DFT results

formula & symmetry & case & functional & remark & electron affinity [eV] & experiment \\
\hline
N$_2$OSi$_2$ & - & (010)-oriented slab, ~8 Å thick & HSE06@PBE & - & 2.99 & - \\
KBiS2 & - & (11-20) film, about 10 Å thick, with Rb for the outermost K & LDA & - & 3.24 & - \\
Cu2O & Pn-3m & (111) surface, 4.9 Å film & PBEsol+D3(BJ) & - & 4.47 & Cu2O (cuprite, Pn-3m): electron affinity = 3.1 eV (300 K, approximate value) \\
ordered Cd$_{0.5}$Hg$_{0.5}$S$_{0.5}$Se$_{0.5}$(11-20) & R3m & 4.2 Å slab & revPBE+D3(BJ) & - & 3.99 & - \\
ordered In$_{0.5}$Ga$_{0.5}$Se & R3m & two-dimensional (2D) nanosheet, N = 4 layers & PBE+D3(BJ) & doubtful & 4.40 & - \\
BiS$_3$Sb & Cm & two-dimensional (2D) nanosheet, 1-layer-thick film & PBEsol+D3 & - & 4.93 & - \\
ordered MoSe$_{0.5}$S$_{1.5}$ & Cm & two-dimensional (2D) nanosheet, 1-layer-thick film & PBE+D3(BJ) & - & 3.98 & - \\
LaO$_3$Y & - & (010)-oriented slab, thickness: approx. 8 Å, indexing: ordered cell & r²SCAN & - & 1.00 & - \\
zinc-blende AlAs(110) & - & 6.0 Å slab & r²SCAN & - & 4.98 & AlAs (F-43m): electron affinity = 3.5 eV (approximate value) \\
NaNbO3 & R3c & (11-20) surface, 5.4 Å film & LDA & - & 2.56 & - \\
ordered In$_{0.4}$Ga$_{0.6}$As$_{0.8}$Sb$_{0.2}$(010) & Cm & 6.3 Å slab & PBEsol & - & 4.70 & - \\
Ga$_3$SeTe$_2$ & - & two-dimensional (2D) nanosheet & HSE06@PBE & doubtful & 3.40 & - \\
In6TeS5 & - & sheet & PBEsol & doubtful & 4.25 & - \\
MoS$_2$ & - & neutral sulfur-on-molybdenum antisite defect (S$_\text{Mo}$) in a sheet, with -2.4% equibiaxial in-plane strain applied to a 36-atom cell & PBEsol & - & 5.09 & - \\
ordered Ga$_{0.2}$Al$_{0.8}$P$_{0.6}$As$_{0.4}$(100) & Imm2 & 5.9 Å slab & PBE0@PBE & - & 4.59 & - \\
NaCl-type AgCl(110) & - & 15.4 Å slab & r²SCAN & - & 4.35 & AgCl (Fm-3m): electron affinity = 3 eV \\
ordered In$_{0.5}$Al$_{0.5}$N(11-20) & R3m & 8.3 Å slab & PBEsol & - & 4.36 & - \\
ClCuTe$_2$ & P2$_1$/c & two-dimensional (2D) nanosheet, N = 2 layers & PBE+D3(BJ) & - & 4.43 & - \\
Ca$_2$HN(10-10) & P-3m1 & 9.0 Å slab & HSE06@PBE & - & 1.07 & - \\
beta-GaSe & - & two-dimensional (2D) nanosheet, N = 2 layers & HSE06@PBE & - & 3.62 & GaSe (phase not stated): electron affinity = 3.35 eV \\
As$_3$NSi$_3$(0001) & P6$_3$/m & 5.7 Å slab & PBEsol & - & 4.36 & - \\
ordered In$_{0.5}$Ga$_{0.5}$Te & - & two-dimensional (2D) nanosheet & HSE06 & doubtful & 3.57 & - \\
ordered Zr$_{0.5}$Ti$_{0.5}$O$_2$(001) & P2/c & 10.3 Å slab & HSEsol & - & 3.50 & - \\
GaPN2O & Cm & (010) surface, 17.6 Å film & LDA & - & 4.68 & - \\